Calculated properties

crystal; space group; case; functional; remark; net magnetic moment [μB/atom]
orthorhombic RuNi5(010) surface; Pmmn; t_film = 7.5 Å; r²SCAN+rVV10; -; 0.95
tetragonal Co2NiCu(100) surface; I-4m2; t_film = 7.0 Å; HSE12s; -; 1.25
CoOsF6; R-3; (11-20) surface, 7.8 Å film; PBEsol; -; 0.79
orthorhombic HfNbTi2O8(100) surface; Cmmm; t_film = 9.9 Å; r²SCAN; -; 0.08
orthorhombic V2Ni3(100) surface; Cmcm; t_film = 19.0 Å; HSE06; -; 0.82
tetragonal MgMnPd6; I4mm; -; r²SCAN; -; 0.67
GdAgSi; P-62m; (10-10) surface, 18.1 Å film; HSE06; -; 2.35
trigonal MoRhCo2(11-20) surface; P3m1; t_film = 4.0 Å; HSE06; -; 1.14
orthorhombic VNbO4(010) surface; Pbcn; t_film = 11.5 Å; HSE06; -; 0.33
RuRh8; -; thin film exposing the (100) face, film thickness ~8 Å, {110}-oriented with respect to the parent cubic axes, Ni in place of the outermost Rh; PBEsol; -; 0.26
tetragonal SrCo2Sb2(100) surface; I4/mmm; t_film = 8.6 Å; HSE06; -; 0.60
tetragonal NpS2(001) surface; P4/nmm; t_film = 14.9 Å; PBEsol+SOC; -; 1.04
monoclinic Cs4IrO4; C2/m; -; LDA; -; 0.33
tetragonal Ni3Fe(100) surface; P4/nmm; t_film = 6.1 Å; BLYP; -; 1.21
Fe; -; (0001) film, about 8 Å thick, with Ag for the outermost Fe; AM05; -; 0.22
tetragonal CoAlGe(100) surface; P4/nmm; t_film = 11.7 Å; r²SCAN; -; 0.08
orthorhombic Fe4Pd2Pt3; Fmm2; -; r²SCAN+rVV10; doubtful: the cells may differ in a second way, such as a distortion that only some of them made, so their differences needn't come from the stated change; 1.62
orthorhombic ordered FeCo2Si0.5Ge1.5; Pmm2; -; OFR2; -; 0.52
orthorhombic UCoGe(010) surface; Pnma; t_film = 6.5 Å; rVV10; -; 0.38
tetragonal VCo3Ni4(100) surface; I4/mmm; t_film = 5.2 Å; r²SCAN; doubtful: the cells may be in different spin or electronic states, so their differences needn't come from the stated change; 1.06
monoclinic Co2Pd2Ni5(100) surface; C2/m; t_film = 20.5 Å; r²SCAN; -; 0.94
rhombohedral RbCrF6(11-20) surface; R-3; t_film = 7.5 Å; BLYP; -; 0.12
Co3TlInO8; Cm; -; PBEsol; -; 0.07
monoclinic FeSeO(010) surface; P21/c; t_film = 5.2 Å; PBEsol; -; 0.46
Cu3SnO4; I4mm; -; rev-vdW-DF2; -; 0.09
orthorhombic YMn2PN; Cmcm; -; PBEsol; doubtful: it relaxed to a cell whose proportions differ from the given one's by over 8%; 0.21
tetragonal Fe2Co2Ni(110) surface; I4mm; t_film = 5.2 Å; PBEsol; -; 1.93
rhombohedral PdRuF6(10-10) surface; R-3; t_film = 5.8 Å; r²SCAN; -; 0.25
tetragonal LuFe4Ge2; P42/mnm; -; HSE12; -; 1.56
Mn2Ga2Si; P-3m1; (0001) surface, 14.9 Å film; HSE06; -; 1.41
orthorhombic ordered K0.5Rb0.5Co2Se2; Cmmm; -; HSE12s; -; 1.00
Ti4VFe5; P4/mmm; -; r²SCAN; doubtful; 0.27